crystal & symmetry & system & method & remark & result & experimental value \\
\hline
non-crystalline InGaZnO4 formed by cooling at 270 kelvin per picosecond & - & Ga atom (bonded to 4 O; 3.94 Å from the defect) at an O vacancy (charge 0; the missing O was bonded to 2 In and 1 Ga; nearest metals In at 1.7 Å, In at 1.8 Å, Ga at 2.4 Å, Ga at 3.5 Å and In at 3.7 Å) & DFT (r2SCAN) & not checked against measurements; a learned potential made the glass; includes a lasting rearrangement of the glass; with the core hole its sign may differ & initial-state Ga 1s core-level shift (CLS) from the mean Ga binding energy in the defect-free film -0.19 eV; ΔEB(Ga 1s, initial state) with respect to the same site in the defect-free cell -0.04 eV & - \\
Co substituting for Mo adjacent to V_S in free-standing monolayer 2H-MoS2 & - & - & r2SCAN+rVV10 & not checked against measurements & pairing energy (energy released on pairing) for neutral pair from neutral constituents 1.92 eV & - \\
CH3CHC adsorbed on Sc/Si-terminated ScSi(010) (axes c < a < b) & - & - & rev-vdW-DF2 & this method missed its lab check & ΔEf [CH4(g)/H2(g) reference] 2.87 eV & - \\
initially bare RuO2(110), after replacing 3.4 O per nm² by 2 Cl each & - & reaction O(surface) + Cl2(g) → 2 Cl(surface) + 1/2 O2(g), 1.18 nm² cell & rev-vdW-DF2//r2SCAN+rVV10 & not checked against measurements; its electronic state is in doubt & mean energy of reaction for building up this coverage from zero -1.41 eV & - \\
free-standing single layer of 1T-SnSe2 with one adsorbed tin atom & - & - & r2SCAN+rVV10 + SOC & depends on the cell's size; a carrier spreads over the cell; such values missed their lab check & (2+/+) level relative to the valence band maximum 0.12 eV; (2+/+) level's depth below the conduction band minimum 0.95 eV; Fermi-level position of the +2/+1 charge-state transition, with the vacuum level as zero -6.17 eV; (+/0) level relative to the valence band maximum 0.62 eV; (+/0) level's depth below the conduction band minimum 0.45 eV; Fermi-level position of the +1/0 charge-state transition, with the vacuum level as zero -5.67 eV & - \\
amorphous mixed oxide of indium, gallium and zinc in the atomic proportions 5:1:6 & - & O atom (bonded to 2 In and 1 Zn at 1.96 to 2.12 Å), defect-free quenched configuration #3 & LAK on r2SCAN geometries & such values missed their lab check; a learned potential made the glass & NQCC C_Q for ¹⁷O 5.01 MHz & - \\
rutile TiO2 with 2 Al_Ti and 1 V_O per 8-f.u. cell & - & lowest-energy ordering sampled, (101) thin film, 50% of the misfit with SnO2 accommodated elastically, P1 structure, undistorted rutile axes & DFT-LDA & not checked against measurements; undoped rutile TiO2 comes out much too soft; includes local shifts around the defects & average Ti polar off-centering along a 0.053 Å; average polar shift of Ti in the b direction 0.050 Å; average c-axis polar displacement of titanium atoms 0.044 Å & - \\
gas-phase reaction MoOF4 + SiH3OH → MoO(OSiH3)F3 + HF & - & second reactant: a molecular model of a lone silanol, in its smallest model; surface modeled: silica & ωB97X-D3(BJ) & - & new Mo–O bond length in the first product 1.83 Å; Mo-O Mayer BO (bond formed, product 1) 0.97; first product's Hirshfeld charge on molybdenum 1.10 e; H-F distance (new bond, second product) 0.93 Å; Mayer bond order of the new H-F bond in the second product 0.97 & - \\
the aqueous cleavage of the Al-N bond of Al(OH)2(H2O)-NHAl(OH)2(H2O) (a cluster model of AlN) by HF with H3O⁺ & - & 3 further explicit waters, etchant at 1 mol/L, its parts already together, a path on which the metal first binds the new group & LC-ωPBE-D3(BJ)/SMD//B3LYP-D4 & this method missed its lab check; the metal has fewer neighbors than in many solids, so may react far more easily than its film; the metal may hold too few waters; ωB97M-V's barriers on metals are below measured ones; forms with a further bridge, which can be much lower, were left out & Gibbs free energy barrier at 25 °C (largest rise from the reactants or any preceding minimum) 80.8 kJ mol⁻¹; decadic logarithm of the Eyring–Polanyi rate per bond in s⁻¹ at 25 °C with the pre-formed etchant complex at 1 mol dm⁻³ -1.4 & - \\
NH3 oxidative addition at Rh(Me-amd)(CO) forming RhH(Me-amd)(NH2)(CO) in the gas phase & - & Me-amd: N,N'-dimethylacetamidinate & PBE0-D3(BJ)//ωB97X-D3(BJ) & the same calculation in ωB97M-V missed its lab check on activation energies & Δ‡H at 298 K (singlet PES, referenced to separated reactants) -0.9 kJ mol⁻¹ & - \\
gas-phase dissociative ionization e⁻ + MeCH=NH → HCNH + CH3⁺ + 2 e⁻ & - & parent molecule: ethanimine & CCSD(T)//ωB97X-D3(BJ) & - & thermodynamic threshold (T = 0 K) 13.60 eV & - \\
aluminum & Fm-3m, cubic & P = 4 GPa, hydrostatic and constant & RPBE & - & a 3.999 Å & Al (fcc, Fm-3m) at ambient pressure: a = 4.04 Å (298 K) \\
gaseous V(NEtMe) & - & name: (ethylmethylamido)vanadium & binary-encounter-Bethe (BEB) theory on Hartree-Fock orbitals with an ωB97M-V threshold & not checked against measurements; Hartree-Fock's electronic state may differ from DFT's & electron-impact ionization rate constant (Maxwellian EEDF, Te = 2 eV) 1.8e-15 m³/s; electron-impact ionization rate constant (Maxwellian EEDF, Te = 3 eV) 7.7e-15 m³/s; electron-impact ionization rate constant (Maxwellian EEDF, Te = 5 eV) 3.1e-14 m³/s; electron-impact ionization rate constant (Maxwellian EEDF, Te = 10 eV) 1.2e-13 m³/s & - \\
the gas-phase dissociative electron attachment e⁻ + Ni(O2CH) → Ni + O2CH⁻ & - & - & B2GP-PLYP-D3(BJ)//ωB97X-D3(BJ) & not checked against measurements & thermodynamic threshold (T = 0 K) 0.61 eV & - \\
copper dialuminide & I4/mcm, tetragonal & free-standing [100] NW (diameter 0.8 nm), modeled as a periodic Al14Cu7 cell of 21 atoms & PBEsol on rescaled r2SCAN geometries & not checked against measurements & E − E_bulk per atom at 0 K 0.681 eV per atom; effective surface energy γ_eff at 0 K (excess energy per nominal area) 1.51 J m⁻² & - \\
one tungsten atom incorporated on the tantalum sublattice of TaSi2 at 3.3 Å below the silicon-terminated (10-12) face & - & - & BEEF-vdW on rescaled rev-vdW-DF2 geometries & the same calculation in rev-vdW-DF2 missed its lab check on pure metals & energy to replace one tantalum atom with tungsten using the elemental solids as reservoirs 0.55 eV; E_seg (vs. equivalent site 4.2 Å deep, negative when this site is preferred) -0.02 eV & - \\